First-principles data

Task: estimate the ωB97M-V//r2SCAN+rVV10 result for the ligand transfer F* + SiCl(CH3)3 → Cl* + SiF(CH3)3, which hands Cl to a top Al atom (originally bonded to 6 F) on 6-coordinate surface site on α-AlF3(01-12) (in-plane supercell area: 1.92 nm2) (remark: r2SCAN+rVV10 missed its lab check on barriers; a higher saddle may lie on the way; a lower path may exist; the barrier may be largely the molecule's release from another site).
Answer: Ea from the adsorbed state 1.88 eV, transition state energy with respect to the separated reactants 0.75 eV and reverse activation energy from the adsorbed products 1.57 eV

Q: What does PBE0-D3(BJ) on r2SCAN+rVV10 geometries give for the reaction Ti-O + H2 → Ti-H + H-O of one molecule with one Ti-O bond in amorphous SrTiO3 (at one 1.79 Å bond picked for a low transition state, with the attacked Ti bonded to 5 O, and the leaving O to 1 Ti and 3 Sr at angles of 108°, 119° and 131° to the bond) (remark: barely checked against measurements; a learned potential made the glass; other bonds change too; probably about 0.2 eV too low, to judge by coupled cluster on molecules; the search is unsure in glasses with a metal; reducing the cations instead may be far more favourable; includes the molecule's move from another atom, where it may react more easily; the attacked bond doesn't fully break)?
A: The barrier to reaction from the molecule's energetically most favourable state beside the bond is 0.41 eV.

Task: estimate the RPBE//r2SCAN+rVV10 result for the reaction N2H4 → NHNH2* + H* (dissociative adsorption) on adsorbate-free Ni(111) (0.83 nm² simulation cell) (remark: r2SCAN+rVV10 missed its lab check on barriers).
Answer: Ea from the adsorbed state 1.12 eV, ETS relative to separated reactants 0.76 eV and energy barrier of the reverse step 1.39 eV

Task: estimate the rev-vdW-DF2//r2SCAN+rVV10 result for the reaction O-H* + Sn(NMe2)4 → O-Sn(NMe2)3* + HNMe2 (first ligand exchange) on hydroxylated monoclinic HfO2(-111), with 2.3 terminal OH, 2.3 bridging OH and 2.3 H2O per nm² (1.31 nm² cell) (remark: r2SCAN+rVV10 missed its lab check on barriers; a barrierless path may exist).
Answer: Ea from the adsorbed state 0.07 eV, ETS relative to separated reactants -1.00 eV and reverse activation energy from the adsorbed products 0.09 eV

Task: estimate the rev-vdW-DF2//r2SCAN+rVV10 result for the reaction Si-H* + CoCp(CO)2 → Si-Co(CO)2* + CpH (ligand exchange on a hydrogen-ended surface) on Si(100)-(2×1)-H with singly H-terminated dimer atoms (1.18 nm² simulation cell) (remark: not checked against measurements; the saddle covers only part of the step).
Answer: Ea from the adsorbed state 1.25 eV, ETS relative to separated reactants 0.86 eV, reverse activation energy from the adsorbed products 1.53 eV and overall kinetic barrier for reaction and desorption (largest cumulative climb between any state and a later one) 1.25 eV

Task: estimate the rev-vdW-DF2 on r2SCAN+rVV10 geometries result for the reaction Zr-O + H2S → Zr-SH + H-O of one molecule with one Zr-O bond in a-ZrO2 (for cleavage of one 2.01 Å bond selected for a low transition-state energy, where the attacked Zr has 6 O neighbors and the departing O has 3 Zr neighbors, with angles of 99° and 151° to the bond at that O) (remark: barely checked against measurements; a learned potential made the glass; other bonds change too; probably about 0.2 eV too low, to judge by coupled cluster on molecules; the search is unsure in glasses with a metal; the highest of 2 saddles; includes the molecule's move from another atom, where it may react more easily; next to no barrier is left with zero-point energy; the attacked bond doesn't fully break; a higher saddle may lie on the way).
Answer: barrier to reaction from the molecule's energetically most favourable state beside the bond 0.02 eV

Task: estimate the r2SCAN+rVV10 result for the etch step (*NH)2(*O)SiF + HF(g) → (*NH)2SiF2 + *OH (HF breaking the Si-O back bond, with a neighbouring group of the surface as the proton's relay) on amorphous Si2N2O surface with 1.7 NH2/nm², 3.4 OH/nm² and 3.4 NH/nm² (starting coordination of the Si site: 1 F at 1.59 Å + 1 O at 1.64 Å + 2 N at 1.69, 1.71 Å, scissile bond 1.64 Å, A_cell = 1.18 nm²) (remark: this method missed its lab check on barriers; its edge-sharing tetrahedra may be unusually reactive; one patch of a glass that a learned potential made; one site of one small amorphous model; the surface is metastable, as it has a lower form).
Answer: Ea (from the adsorbed state) 1.77 eV, TS energy relative to isolated reactants 0.78 eV, Ea (reverse) 1.54 eV and overall barrier height (largest energy of any state relative to any preceding state) 1.77 eV

Q: What does r2SCAN+rVV10 give for the reaction OH* + HCOOH → O2CH* + H2O (surface group's replacement) on OH-terminated β-Ga2O3(010) with 5.8 terminal OH/nm² plus 5.8 bridging OH/nm² (1.37 nm² simulation cell) (remark: not checked against measurements; no saddle was found; the barrier from the intact adsorbed state is unknown)?
A: The ΔE‡ (from the start of the path) is 0.00 eV and the overall kinetic barrier for reaction and desorption (largest cumulative climb between any state and a later one) is 0.77 eV.